Task: estimate the PBE result for MnCoNi6 (P4/mmm) (+4.5% shear strain between [100] and [001]).
Answer: magnetic moment per atom 1.14 μ_B/atom

Q: What does PBEsol give for Ba2MnMoO6 (Fm-3m) (at 4.5 GPa)?
A: The magnetic moment per atom is 0.39 μ_B/atom.

Task: estimate the PBEsol result for MnTe (P63/mmc) (+2% biaxial strain in the (11-20) plane).
Answer: magnetic moment per atom 0.00 μ_B/atom

Task: estimate the PBE result for MnFeP2 (Pmn21).
Answer: magnetic moment per atom 0.23 μ_B/atom

Q: What does r2SCAN give for cubic perovskite potassium trifluoromanganate (remark: not the ground state)?
A: The magnetic moment per atom is 1.00 μ_B/atom.

Q: What does r2SCAN give for tetragonal Fe2K2Cs4O5 (P42/mnm)?
A: The magnetic moment per atom is 0.00 μ_B/atom.

Task: estimate the WC result for tetragonal Pd2FeMn (I-4m2).
Answer: magnetic moment per atom 0.14 μ_B/atom

Q: What does LDA give for tetragonal AgCr3N (P-4m2)?
A: The magnetic moment per atom is 0.00 μ_B/atom.

Q: What does r2SCAN+rVV10 give for Sr3CuFe2O6 (P4/mmm)?
A: The magnetic moment per atom is 0.64 μ_B/atom.

Task: estimate the LDA result for tetragonal AlFeLa2O6 (P4/mmm) (at 12 GPa) (remark: doubtful).
Answer: magnetic moment per atom 0.23 μ_B/atom

Task: estimate the PBE+D3(BJ) result for trigonal VReS4 (P-3m1).
Answer: magnetic moment per atom 0.11 μ_B/atom

Q: What does r2SCAN+rVV10 give for MnCl2 (C2/m) (on the lattice of MnBr2)?
A: The magnetic moment per atom is 0.00 μ_B/atom.

Q: What does LAK give for orthorhombic In8CdFe (C222)?
A: The magnetic moment per atom is 0.20 μ_B/atom.

Q: What does PBEsol give for cubic Pd2PtFe (Fm-3m)?
A: The magnetic moment per atom is 0.96 μ_B/atom.

Task: estimate the LDA result for PdNi7 (C2/m).
Answer: magnetic moment per atom 0.57 μ_B/atom

Q: What does PBE give for hexagonal Co3FeHf2 (P63/mmc)?
A: The magnetic moment per atom is 0.51 μ_B/atom.

Q: What does PBEsol give for tetragonal VTiO4 (P-421m) (+1.5% isotropic strain within the (100) plane)?
A: The magnetic moment per atom is 0.17 μ_B/atom.

Task: estimate the PBE result for NaCl-type neodymium monosulfide.
Answer: magnetic moment per atom 1.83 μ_B/atom

Task: estimate the PBE result for orthorhombic Ni3Pt2Fe3 (Pmmm).
Answer: magnetic moment per atom 1.39 μ_B/atom

Task: estimate the revPBE result for rhombohedral MnCd4Se5 (R3m) (at 2 GPa).
Answer: magnetic moment per atom 0.50 μ_B/atom

Task: estimate the AM05 result for rhombohedral CrY2CaO6 (R-3) (-3% isotropic strain within the (0001) plane).
Answer: magnetic moment per atom 0.20 μ_B/atom

Q: What does PBE+U give for tetragonal Ni2LaLiF8 (I422)?
A: The magnetic moment per atom is 0.33 μ_B/atom.

Task: estimate the r2SCAN result for rhombohedral V2CaB2O7 (R-3c).
Answer: magnetic moment per atom 0.00 μ_B/atom

Task: estimate the PBE result for orthorhombic NbVO4 (Pbcn).
Answer: magnetic moment per atom 0.33 μ_B/atom